Task: estimate the PBEsol on HSE06 geometries result for the iron-indium pair (Fe_Ga–In_Ga) in GaN (charge 0, spin 5/2, about Cs symmetry, nucleus: Ga with 4 N at 1.94 to 1.96 Å, 3.19 Å from the atom with the most spin, mean of 2 alike) (remark: the isotropic part lacks core polarization).
Answer: isotropic hf interaction constant a of ⁶⁹Ga 9.81 MHz and axial hyperfine coupling constant b of ⁶⁹Ga (with A∥ = a + 2b) 1.21 MHz

Q: What does DFT-r2SCAN give for P21/c Hf0.5Zr0.5O2 co-doped with 6.25% La and 6.25% Gd on the cation sublattice, charge-compensated by vacancies on 3.12% of O sites (stress-free, Hf14Zr14La2Gd2O62 SQS supercell, one configuration) (remark: not checked against measurements)?
A: The energy above the polar orthorhombic phase (Pca2_1) is -17.5 meV per formula unit.

Task: estimate the optB88-vdW//rev-vdW-DF2 result for SiH3Cl adsorbed on Si-terminated PtSi(011) (axes b < a < c) precovered with 3.8 CH3 per nm² (slab cell with a surface area of 1.58 nm²) (remark: the same calculation in rev-vdW-DF2 missed its lab check on clean surfaces).
Answer: Ead (negative = bound) -0.46 eV and adsorption energy difference from the bare surface (positive if weaker) -0.06 eV

Q: What does r2SCAN+rVV10//rev-vdW-DF2 give for adsorbed CH3CH2I on chd-precovered (1.9 nm⁻²) Ru(0001) (1.59 nm² cell, chd: 1,3-cyclohexadiene) (remark: the same calculation in rev-vdW-DF2 missed its lab check on clean surfaces; the clean surface's cell may differ in width)?
A: The adsorption energy difference from the bare surface (positive if weaker) is 0.37 eV.

Q: What does PBEsol ΔSCF on HSE06 geometries give for an O atom (bonded to 3 Zr at 1.97 to 2.60 Å; 1.5 Å from the defect's centre; 2.1 Å into the amorphous ZrO2 from the interface) at an O vacancy (charge 0; 2.8 Å into the amorphous ZrO2 from the interface) in a stack of a-ZrO2 on a-SiO2 (remark: atoms' shifts narrowly missed their lab check; one small model of the interface; includes a wider rearrangement of the stack; atoms move off their sites)?
A: The O 1s core-level shift (CLS) referenced to the same atom in the defect-free cell is -0.49 eV, the initial-state contribution to the O 1s core-level shift relative to the same atom without the defect is -0.29 eV and the ΔEB^final(O 1s), screening term only, vs. the same atom without the defect is -0.20 eV.

Task: estimate the LAK on r2SCAN geometries result for anatase TiO2 (I41/amd) with Cl/(Cl+O) = 0.781% (4.6×10²⁰ cm⁻³) (neutral dopants in periodic images, cell of undoped host at r2SCAN, Cs, no SOC) (remark: not checked against measurements; another form is close in energy, and other methods may prefer it).
Answer: Fermi level relative to the conduction band minimum 0.197 eV

Q: What does dielectric-dependent r2SCAN hybrid on r2SCAN geometries give for Ti on Si's site at the perfect 60° dislocation in Si in Fd-3m (Burgers vector 1/2⟨110⟩, line along ⟨110⟩, glide plane (111), core structure: glide set, with a 5/7 ring and its core atoms paired along the line, one defect per 15.4 Å of line) (remark: the same calculation in r2SCAN missed its lab check)?
A: The binding energy to the dislocation in charge state 0 (positive = attractive) is 1.50 eV.

Task: estimate the r2SCAN+rVV10//rev-vdW-DF2 result for the reaction MoCp2Cl2* → MoCp2Cl* + Cl* on Mo(110) precovered with 24.0 B per nm² (slab cell with a surface area of 1.75 nm²) (remark: the same calculation in rev-vdW-DF2 missed its lab check on clean surfaces' barriers; the search may have missed a lower arrangement of the layer).
Answer: Ea from the adsorbed reactant 0.38 eV and apparent activation energy relative to the gas-phase reactant -1.74 eV

Q: What does DFT-r2SCAN give for an O atom (bonded to 1 Ga and 3 Zn; 3.67 Å from the defect) at an O vacancy (charge 0; the missing O was bonded to 1 Ga and 2 Zn; nearest metals Ga at 1.5 Å, Zn at 1.5 Å, Zn at 1.8 Å, Ga at 3.1 Å and Zn at 3.2 Å) in amorphous oxide of Ga and Zn in the atomic ratio 1:5 (remark: such values missed their lab check; a learned potential made the glass; the sign means little, as η is near 1)?
A: The ¹⁷O QCC (C_Q) is 2.75 MHz and the EFG asymmetry parameter η is 0.90.

Task: estimate the DFT-r2SCAN result for a Zn atom (bonded to 4 O; 3.70 Å from the defect) at an O vacancy holding one H (charge -1; as H on metal; the missing O was bonded to 1 In, 1 Ga and 2 Zn; nearest metals Zn at 1.6 Å, Ga at 1.7 Å, Zn at 2.0 Å, In at 2.6 Å and Zn at 3.2 Å) in amorphous In-Ga-Zn-O (In:Ga:Zn = 4:2:3) (remark: not checked against measurements; a learned potential made the glass; it may ionize in a larger cell; metals trap two of the electrons, and in HSE06 such forms are almost never as stable as charge +1; without the cell's charged background, about 0.2 eV higher per unit of positive charge; with the core hole its sign may differ).
Answer: initial-state ΔBE(Zn 1s) vs. the Zn mean in the defect-free film 0.10 eV and Zn 1s binding energy shift without final-state effects, relative to the same atom in the absence of the defect -0.03 eV

Q: What does r2SCAN + Kubo-Greenwood on PBEsol geometries give for Co50Ti50 with an amorphous structure (rapidly quenched liquid, ferromagnetic starting configuration, no atomic motion) (remark: the same calculation in PBEsol missed its lab check on glasses; some moments ended antiparallel, which may not be the lowest order; this functional tends to overestimate metals' moments; a learned potential made the glass)?
A: The residual resistivity of the spin channel parallel to the starting moments is 390 μΩ cm and the channel-resolved ρ0, spin antiparallel to the initial moments is 420 μΩ cm.

Q: What does r2SCAN on HSE06 geometries give for the gallium-sulfur pair (Ga_Al–S_N) in AlN (charge 0, spin 1/2, about Cs symmetry, nucleus: Al with 4 N at 1.89 to 1.92 Å, 2.64 Å from the atom with the most spin, mean of 2 alike) (remark: the sign means little, as η is near 1)?
A: The ²⁷Al CQ is -1.93 MHz.

Q: What does RPBE give for Sn diffusion along the coincidence interface of Mo(001) with TiN(001) (8:9 surface unit cells, twist angle 45°, in-plane strain in TiN of -0.7% and -0.7%) (remark: the same calculation in r2SCAN missed its lab check; an idealized interface)?
A: The Em of the substitutional Sn–Mo vacancy pair along [010] is 2.44 eV, the Em of the substitutional Sn–Mo vacancy pair along [-100] is 2.44 eV, the Sn interstitial(cy) migration barrier along [010] is 2.10 eV and the Sn interstitial(cy) migration barrier along [-100] is 2.10 eV.

Q: What does rev-vdW-DF2//r2SCAN+rVV10 give for acetic acid adsorbed on fluorinated anatase TiO2(001), with 4.7 terminal F per nm² (adsorbed as the whole molecule, 0.78 per square nanometre) (remark: not checked against measurements; the real surface's reconstruction is left out)?
A: The energy of adsorption, negative when adsorption is favorable is -1.18 eV.

Q: What does DFT-HSE06 give for the bismuth-phosphorus pair (Bi_Ge–P_Ge) in Ge (μ_tot(q = +1) = 1 μB, μ_tot(q = 0) = 0 μB) (remark: one charge is never the lowest (negative U); it has rearranged away from the named sites; one vibration describes it poorly; such values missed their lab check)?
A: The effective harmonic phonon energy of the q = +1 potential energy curve in the +1/0 configuration coordinate diagram is 15 meV and the effective harmonic phonon energy of the q = 0 potential energy curve in the +1/0 configuration coordinate diagram is 15 meV.

Q: What does DFT-HSE06 give for N on Se's site next to O on Se's site in 2H-WSe2 in P63/mmc (2H polytype, at the measured lattice, charge -1, C3v symmetry, local vibrational mode: the 3rd highest of 5, shared by the defect's N and O)?
A: The harmonic vibrational frequency is 524 cm⁻¹.

Task: estimate the HSE06 on r2SCAN geometries result for an O atom (bonded to 1 In and 2 Ga at 1.85 to 2.26 Å) in amorphous oxide of In and Ga in the atomic ratio 1:2 (non-defective cell, melt-quench realization 3) (remark: such values missed their lab check; a learned potential made the glass).
Answer: ¹⁷O QCC (C_Q) 6.24 MHz

Q: What does HSE06 on r2SCAN geometries give for an O atom (bonded to 4 In at 2.07 to 2.33 Å) in amorphous oxide of In and Zn in the atomic ratio 2:1 (non-defective cell, melt-quench realization 6) (remark: such values missed their lab check; a learned potential made the glass)?
A: The ¹⁷O QCC (C_Q) is -2.81 MHz.

Q: What does DFT-r2SCAN give for Ga on Sn's site next to In on Sn's site in rutile SnO2 in P42/mnm (in its lowest form at each charge) (remark: the supercell may bias an open shell's anisotropy; not checked against measurements)?
A: The slope of defect formation energy vs. (001) biaxial tensile strain, charge state -1, Fermi level at VBM is -28 meV/% and the strain derivative of the defect formation energy under uniaxial tension along [100], charge state -1, Fermi level at the VBM is -6 meV/%.

Q: What does transition-state theory on HSE06-D3(BJ)//r2SCAN+rVV10 with a ωB97M-V cluster correction give for the reaction O-TiBr3* + H2O → O-TiBr2(OH)* + HBr (co-reactant's ligand exchange; following O-H* + TiBr4 → O-TiBr3* + HBr; the grafted Ti is bonded to one O of the surface) on hydroxylated α-cristobalite SiO2(101) (single silanols, 4.9 OH/nm²) (A_cell = 1.63 nm²) (remark: r2SCAN+rVV10 missed its lab check on barriers)?
A: The log10 of the barrier-crossing rate in s⁻¹ per vacant site from the gas phase at 200 °C and 1 Torr is 0.9, the log10 of the barrier-crossing rate in s⁻¹ per vacant site from the gas phase at 300 °C and 1 Torr is 0.8, the log10 of the barrier-crossing rate in s⁻¹ per vacant site from the gas phase at 400 °C and 1 Torr is 0.7, the log10(kf/s⁻¹) at 100 °C starting from the adsorbed pre-reaction complex is -0.3, the log10(kf/s⁻¹) at 200 °C starting from the adsorbed pre-reaction complex is 2.3 and the log10(kf/s⁻¹) at 300 °C starting from the adsorbed pre-reaction complex is 4.0.

Q: What does DFT-r2SCAN give for an O atom (bonded to 1 Ga and 2 Zn; 3.28 Å from the defect) at an O vacancy holding one H (charge +1; as H on metal; the missing O was bonded to 3 Ga and 1 Zn; nearest metals Ga at 1.7 Å, Ga at 2.1 Å, Ga at 2.3 Å, Zn at 2.8 Å and Ga at 3.5 Å) in amorphous oxide of Ga and Zn in the atomic ratio 5:1 (remark: such values missed their lab check; a learned potential made the glass)?
A: The ¹⁷O QCC (C_Q) is 4.95 MHz and the EFG asymmetry parameter η is 0.68.

Task: estimate the TASK result for an O vacancy with added 2 H near the interface of SiO2 on the polar faces of GaN (2.5 Å into the amorphous SiO2 from interface 1, the Ga face, (0001), of GaN against SiO2) (remark: one site in one model; the defect moves or rebonds away from this site; the same calculation in HSE06 missed its lab check).
Answer: trap energy ET − EV for the +2/0 transition, with respect to the GaN valence band 1.37 eV

Task: estimate the rev-vdW-DF2 result for the band of the bend of IrH bonded to 9 Ir (the lower in wavenumber of 2 such; one mode per cell) at the reacting site after the step Pt(MeCp)Me3 → C9H15Pt* + H* (Pt(MeCp)Me3 dissociates at a C-H bond of the ring's methyl) on Ir(111), with a quarter layer of O in fcc hollows (2×2) (1.0 nm² cell) (remark: such values missed their lab check in r2SCAN+rVV10; the product may have lower forms).
Answer: harmonic frequency 464 cm⁻¹

Q: What does r2SCAN ΔSCF on r2SCAN+rVV10 geometries give for a surface Zr atom (bonded to 6 O, and to F of the adsorbate; 1.1 Å below the adsorbate-free surface's top heavy atom; one of 2 alike) beside intact adsorbed hexafluorobutadiene on bare monoclinic ZrO2(-111) (coverage 0.75 per nm²) (remark: its lab check passed, but had no case like this; its calibration, in a metal, may not carry over; at best metastable, as a reacted form is lower; less sure for a transition metal in a compound)?
A: The EB(Zr 3d5/2) (adsorbate-free surface E_vac = 0, calibrated to one experimental line) is 186.87 eV.